Calculated properties

Compound	Space group	Case	Method	Remark	Result
MoH2(EtCp)2 adsorbed on Mo(110) precovered with 1.7 (EtCp) per nm²	-	1.75 nm² of surface per periodic cell	RPBE//rev-vdW-DF2	the same calculation in rev-vdW-DF2 missed its lab check on clean surfaces; an adsorbate's ring lies on the surface, and has nearly left its metal	adsorption energy (negative if bound) -0.44 eV
tungsten monocarbide	P-6m2, No. 187	P(i) migration, ground state P_C with the C atom pushed out, fast direction lying in (001), p(P2) = 1 bar, infinite dilution, compound formation suppressed	RPBE + harmonic transition-state theory on rescaled r2SCAN geometries and vibrations	not checked against measurements; the small cell strains the interstitial, raising its energy; the small cell strains the saddle, raising its energy; the barrier within one plane is at rougher settings; one saddle of the network is mostly a move of host atoms, with an assumed prefactor; one hop wasn't confirmed by a DFT saddle, so a barrier may be higher	log10 of the permeability in atoms/(m s) (100 °C) -81.3; log10 of the permeability in atoms/(m s) (400 °C) -37.4; log10 of the permeability in atoms/(m s) (800 °C) -17.0
alpha-Al2O3	R-3c	N on O's site next to Zr on Al's site, in its lowest form at each charge	r²SCAN	the supercell may bias an open shell's anisotropy; not checked against measurements	slope of the formation energy with tensile biaxial strain in the (001) plane (charge +1, Fermi level at the valence band top) -280 meV/%; slope of the formation energy with tensile strain under uniaxial stress along [100] (charge +1, Fermi level at the valence band top, minimum over orientations) -113 meV/%; slope of the formation energy with tensile strain under uniaxial stress along [100] (charge +1, Fermi level at the valence band top, maximum over orientations) -89 meV/%
gas-phase ligand exchange Ir(hfac)(CO)2 + BH3 → IrH(CO)2 + BH2OC(CF3)(CHC(CF3)(O))	-	hfac: hexafluoroacetylacetonate	PW6B95-D3(BJ)//ωB97X-D3(BJ)	not checked against measurements	transition-state enthalpy at 298 K (relative to the separated reactants, singlet path, step 1 of 2) 2.2 kJ/mol
thermal ALD of HfSi on Si-terminated HfSi(210) (axes b < c < a) from Hf(N(CH3)2)4, then SiHCl3, then H2	-	doses: 10 Pa for 2 s then 100 Pa for 10 s then 100 Pa for 10 s, with 5 s purges	a mean-field microkinetic model on rev-vdW-DF2 (worse than guessing on published processes)	this model missed its lab check; growth from the precursor alone may be false; the model has no sink for the precursor's carbon, so any that stays limits growth; some by-products' volatility is assumed; whether it grows is reversed if a metal atom can join or leave the film with one halogen; saturation is unsure, as dense layers rebuild the surface; self-limited growth, with solid HfN favoured; the precursor alone deposits more if its residues can form a compound	net Hf growth per cycle (300 °C) 0.91 atoms/nm²; net Si growth per cycle (300 °C) 0.91 atoms/nm²
amorphous Ga-Zn oxide (Ga:Zn = 5:1)	-	Ga atom (bonded to 4 O; to 5 O without the defect; 3.11 Å from the defect) at interstitial H (charge -1; as a hydroxyl; nearest metals Ga at 2.4 Å, Ga at 2.5 Å, Ga at 2.6 Å, Ga at 3.1 Å and Ga at 3.2 Å)	r²SCAN	not checked against measurements; a learned potential made the glass; metals trap two of the electrons; includes a lasting rearrangement of the glass; without the cell's charged background, about 0.2 eV higher per unit of positive charge; with the core hole its sign may differ	initial-state Ga 1s binding-energy shift (relative to its element's mean in the defect-free film) 0.46 eV; initial-state Ga 1s binding-energy shift (relative to the same atom without the defect) 0.22 eV
the first transition state in the aqueous cleavage of the Si-O bond of Si(OH)3-OC(O)CH3 (a cluster model of deposited SiO2) by acid hydrolysis with H3O⁺	-	3 further explicit waters, etchant at 1 mol/L, associative path; at this point: Si-O forms	ωB97M-V/SMD//B3LYP-D4	-	Si-O Wiberg bond order (bond to the leaving group) 0.57; intrinsic atomic orbital charge on the central Si 1.92 e; intrinsic atomic orbital charge on the leaving O -0.67 e; Si-O Wiberg bond order (forming bond) 0.19
sublimation Mg2(C9H20NSi)4(s) → Mg2(C9H20NSi)4(g) (C9H20NSi has SMILES C[Si](C)(C)[N-]C1CCCCC1)	-	crystal of discrete molecules packed in P-1, 1 f.u. in the primitive cell	rev-vdW-DF2	this method missed its lab check on differences between like compounds; probably too high, as the crystal has no thermal expansion or disorder; a very soft mode may overstate the entropy and pressure	sublimation entropy at 298 K and 1 bar 292 J/(mol K)
fully passivated Ge(100)-2×1 with one SH on each dimer atom along one side of the row and one H on each along the other	-	band of the Hf-S stretch of S bonded to Ge and Hf (mixed with the Ge-S stretch of S bonded to Ge and Hf; one mode per cell) at the reacting site after the step S-H* + HfCl4 → S-HfCl3* + HCl, cell covering 1.3 square nanometres	GGA-PBEsol	the product may have lower forms	harmonic wavenumber 353 cm-1
amorphous Si3N4 functionalized with NH2 (4.3/nm²) and NH (4.3/nm²)	-	etch step (*N)Si(OH)3 + H2O(g) → *NH + Si(OH)4(g) (H2O breaking the last Si-N back bond, with a neighbouring group of the surface as the proton's relay; once the site has reacted with 2 H2O), at the Si atom initially coordinated to three O at 1.63, 1.64 and 1.64 Å and one N at 1.71 Å, breaking the 1.71 Å bond, 1.16 nm² supercell	transition-state theory on RPBE//r2SCAN+rVV10	r2SCAN+rVV10 missed its lab check on barriers; a lower path may exist; its edge-sharing tetrahedra may be unusually reactive; one patch of a glass that a learned potential made; one site of one small amorphous model; the surface is metastable, as it has a lower form	log10 of the rate of crossing the barrier in s⁻¹ (from the gas at 1 Torr, per free site, 25 °C) -60.2; log10 of the rate of crossing the barrier in s⁻¹ (from the gas at 1 Torr, per free site, 250 °C) -33.5; log10 of the rate of crossing the barrier in s⁻¹ (from the gas at 1 Torr, per free site, 600 °C) -19.1
perovskite CaTiO3:La,Li (1 La_Ca + 1 Li_Ca per 8 f.u.)	-	most stable configuration found, stress-free, Pm symmetry, pseudocubic setting (a ≤ b ≤ c)	GGA-PBEsol	the same calculation in PBEsol on the r2SCAN+rVV10 structure missed its lab check	optical permittivity along a 6.18; optical permittivity along b 6.15; optical permittivity along c 5.91
a-In-Zn-O (cation ratio In:Zn = 1:2)	-	Zn atom (with a share of the trapped electrons; neighbours O at 1.96, 2.04 and 2.17 Å; nearest metal Zn at 2.48 Å; 4.04 Å from the defect) at interstitial H (charge -1; as a hydroxyl; nearest metals Zn at 2.5 Å, Zn at 2.6 Å, Zn at 2.6 Å, In at 2.7 Å and In at 2.7 Å)	LAK on r2SCAN geometries	such values missed their lab check; a learned potential made the glass; it may ionize in a larger cell; metals trap two of the electrons, and in HSE06 such forms are almost never as stable as charge +1; includes a lasting rearrangement of the glass	quadrupole coupling C_Q of ⁶⁷Zn 24.6 MHz; field-gradient asymmetry η 0.71
a regular As-As bond with added O near the interface of Al2O3 on As-terminated In0.5Ga0.5As(001)	-	1.2 Å into the In0.5Ga0.5As from interface 1, the upper As-terminated (001) face of In0.5Ga0.5As against Al2O3	HSE06	one site in one model; includes a wider rearrangement of the stack; not checked against measurements	binding energy (positive if bound) relative to a free O atom (charge 0 before and after) 4.95 eV
SiOCN (amorphous, 11 at% H, model formula Si40O40N18C10H14)	-	reaction Si-O + HBr → Si-Br + H-O of one molecule with one Si-O bond, at one 1.67 Å bond picked for a low product, with the attacked Si bonded to 3 O and 1 C, and the leaving O to 2 Si at an angle of 153° to the bond, with the molecule beside it, before it reacts	r2SCAN+rVV10	the glass is a bond-switching model	Bader charge of the attacked Si 3.13 e; Bader charge of the leaving O -1.64 e; Bader charge of the molecule's Br -0.19 e; Bader charge of the transferred H 0.20 e
amorphous indium gallium zinc oxide with an atomic ratio of In:Ga:Zn = 3:2:1	-	O atom (bonded to 2 In, 1 Ga and 1 Zn; 2.95 Å from the defect) at an O vacancy holding one H (charge -1; as H on metal; the missing O was bonded to 2 In and 1 Ga; nearest metals Ga at 1.9 Å, In at 2.3 Å, In at 2.3 Å, In at 3.3 Å and In at 3.5 Å)	LAK on r2SCAN geometries	such values missed their lab check; a learned potential made the glass; it may ionize in a larger cell; metals trap two of the electrons, and in HSE06 such forms are almost never as stable as charge +1	quadrupole coupling C_Q of ¹⁷O 2.86 MHz
rutile germanium(IV) oxide	P42/mnm, No. 136	copper dopant on a germanium site (CuGe), total magnetization (μB): 2 for q = -1, 1 for q = -2	HISS	this method missed its lab check	transition level above valence band (-1/-2) 2.76 eV; transition level below conduction band (-1/-2) 2.28 eV
near-interface oxygen vacancy in the a-Al2O3/SnO(001) stack	-	within SnO, 2.7 Å from interface no. 1	HISS	one site in one model; one charge is only metastable; includes a wider rearrangement of the stack; a lower state of another sort isn't counted; the same calculation in HSE06 missed its lab check	transition level above valence band of SnO (+2/+1) 1.19 eV; transition level above valence band of SnO (+2/0) 1.24 eV
cubic (zinc blende) Al0.67Sc0.33N with 2.08% cation substitution by Si and 2.08% anion substitution by C	-	no applied stress, one SQS realization with cell contents Al31Sc16SiCN47	r²SCAN	not checked against measurements	energy relative to the wurtzite phase 98.8 meV per formula unit
aluminium nitride	-	oxygen–titanium defect pair (ON–TiAl), charge +1, spin 1/2, about Cs symmetry, nucleus: N with 3 Al at 1.88 to 1.89 Å and 1 Ti at 2.07 Å, 2.07 Å from the atom with the most spin	HSE06	-	isotropic ¹⁴N hyperfine coupling a -3.08 MHz; axial ¹⁴N hyperfine coupling b (A∥ = a + 2b) 1.51 MHz; quadrupole coupling eQVzz/h of ¹⁴N 0.27 MHz; field-gradient asymmetry η 0.65; net spin on the atom (in its Voronoi cell) 0.029 electrons; net s spin on the atom (in its PAW sphere) -0.001 electrons
rhodium monosilicide	Pnma, No. 62	iodine interstitial (I(i)), I pushes one Si aside and takes its lattice position, HI/H2 atmosphere at 1 bar of each gas, barring compound formation	PBEsol on rescaled r2SCAN geometries	not checked against measurements; the lowest interstitial has a host atom off its site, which may take a high barrier to reach; the small cell strains the interstitial, raising its energy	log10 of the solubility in I atoms per host atom (100 °C) -85.9; log10 of the solubility in I atoms per host atom (400 °C) -50.0; log10 of the solubility in I atoms per host atom (800 °C) -33.2
strained H:Si(001)-2×1 (ε∥ = −3.0%)	-	neutral S atom on Si's site, calculated in a cell of 2.22 square nanometers	rev-vdW-DF2//r2SCAN+rVV10	r2SCAN+rVV10 missed its lab check; a carrier lies partly on the slab's underside; includes a rearrangement of the surface; the dopant has lost some of that site's bonds	segregation energy from the ninth atomic layer to the fourth atomic layer (between the dimer rows) (negative if favourable) -0.14 eV
bond-breaking step HCOOH* → HCOO* + hydrogen adatom on rhodium (211) with a preadsorbed CO density of 9.4 nm⁻²	-	1.07 nm² of surface per periodic cell	optB88-vdW//rev-vdW-DF2	not checked against measurements	reaction energy (each species adsorbed separately) 0.33 eV
diplatinum silicide	I4/mmm, No. 139	freestanding nanowire (growth direction [100], diameter 0.45 nm), 4 atoms/cell, cell formula Pt2Si2, 300 K, I ∥ wire axis	PBEsol on rescaled r2SCAN geometries	not checked against measurements	ballistic conductance (Fermi level shifted by -0.2 eV) 2.16 G₀; ballistic conductance (Fermi level shifted by -0.1 eV) 1.93 G₀; ballistic conductance (Fermi level shifted by +0.1 eV) 1.97 G₀; ballistic conductance (Fermi level shifted by +0.2 eV) 2.00 G₀
vacancy-compensated Eu-doped ZrO2 (monoclinic, P21/c) with 6.25% Eu on cation sites and 1.56% vacancies on O sites	-	no applied stress, one SQS realization with cell contents Zr30Eu2O63	r2SCAN+rVV10	-	mean Born effective charge of Eu 4.00 e; mean Born effective charge of Zr 5.27 e; mean Born effective charge of O -2.64 e
NaCl-type ZnS with Mg substituting 33.3% of the cations	-	no applied stress, one SQS realization with cell contents Zn32Mg16S48	GGA-PBEsol	the same calculation in r2SCAN+rVV10 missed its lab check	energy relative to the wurtzite phase 310.9 meV per formula unit
α-cristobalite SiO2(101) surface with 4.9 single silanol groups per nm²	-	band of the torsion of OH bonded to Si (one mode per cell) at the reacting site before the step O-MoCl4* + BEt3 → O-MoEtCl3* + BEt2Cl (earlier: MoCl5 binds at O-H and loses Cl as HCl), cell covering 1.6 square nanometres	r2SCAN+rVV10	not checked against measurements	infrared intensity (per cell, field normal to the surface) 2.3 km/mol
solid C18H45B3N6 (SMILES CC(C)N(B1NB(N(C(C)C)C(C)C)NB(N(C(C)C)C(C)C)N1)C(C)C)	-	molecular crystal, space group Cc, 2 formula units per primitive cell	r2SCAN-D4//rev-vdW-DF2	the same calculation in rev-vdW-DF2 missed its lab check on differences between like compounds; melting and decomposition are ignored	log10 of the vapor pressure in Pa (25 °C) -2.4; log10 of the vapor pressure in Pa (125 °C) 2.7; log10 of the vapor pressure in Pa (175 °C) 4.4; log10 of the vapor pressure in Pa (225 °C) 5.8; sublimation temperature at a vapor pressure of 1 Torr 383 K
second saddle point for aqueous scission of the Si-O bond in Si(CH3)2(OH)-OSiH3 by the H2F3⁻ anion (low-k SiCOH cluster model)	-	3 further explicit waters, etchant at 1 mol/L, associative path; at this point: Si-O breaks and H transfer	ωB97M-V/SMD//B3LYP-D4	-	Si-O Wiberg bond order (bond to the leaving group) 0.38; intrinsic atomic orbital charge on the central Si 1.71 e; intrinsic atomic orbital charge on the leaving O -0.93 e
BN	F-43m	B on N's site, charge +1, spin 1/2, about Cs symmetry, nucleus: N with 4 B at 1.52 to 1.58 Å, 2.64 Å from the atom with the most spin, mean of 2 alike	r2SCAN on HSE06 geometries	the ground state is unsure; in a test radical the isotropic part was over 25% off the all-electron value	isotropic ¹⁴N hyperfine coupling a 5.43 MHz; axial ¹⁴N hyperfine coupling b (A∥ = a + 2b) 2.66 MHz
hydroxylated wurtzite ZnO(0001), with 5.6 bridging OH per nm²	-	O atom (in HO2; bonded to H and O, and to Zn of the surface; donating an H bond to O) of the adsorbed product of the step OH* + H2O2 → OOH* + H2O, coverage 0.92 per nm²	PBEsol ΔSCF on r2SCAN+rVV10 geometries	the slab has an unscreened polarization field; the slab's own field lowers the top's lines by roughly 0.2 eV against the substrate's; the product may have lower forms; less sure, as electrons probably drifted into a level that the hole pulls down	core-level O 1s binding energy (from the vacuum level of the adsorbate-free surface, calibrated to one measured line) 535.76 eV; core-level O 1s binding-energy shift (relative to the substrate's own line) 2.23 eV
polar Pca2₁ Hf0.25Zr0.75O2 containing Ga on 6.25% of cation sites together with compensating O-site vacancies on 1.56% of O sites	-	stress-free, one Zr23Hf7Ga2O63 SQS, monodomain, 1 = long axis, 3 = polarization direction with fluorite as the nonpolar reference	HSE06	not checked against measurements	elastic constant C11 302 GPa; elastic constant C22 392 GPa; elastic constant C33 400 GPa; elastic constant C23 131 GPa; elastic constant C13 89 GPa; elastic constant C12 117 GPa
Al on Si's site near the interface of nitrided SiO2 on the polar faces of 4H-SiC	-	nitrided SiO2/4H-SiC interface 1 (Si face, (0001)), 5.8 Å into the 4H-SiC	r²SCAN	one site in one model; the same calculation in HSE06 missed its lab check	transition level above valence band of 4H-SiC (0/-1) 0.33 eV